Simulation summary

| formula | space group | functional | result |
|---|---|---|---|
| MoNi7 | Fm-3m | EAM (force field) | VRH shear modulus G 69.88 GPa; Hill-averaged Young's modulus 183.9 GPa; single-crystal elastic constant C11 205.8 GPa; single-crystal elastic constant C12 147.2 GPa; single-crystal elastic constant C44 123.3 GPa; Poisson's ratio (Voigt–Reuss–Hill average) 0.316 |
| rhombohedral BeCd6S7 | R3, #146 | PBEsol | hole conductivity effective mass (directional harmonic mean) 0.338 m0; VRH shear modulus G 21.48 GPa; Hill-averaged Young's modulus 58.12 GPa; single-crystal elastic constant C11 99.73 GPa; single-crystal elastic constant C12 50.73 GPa |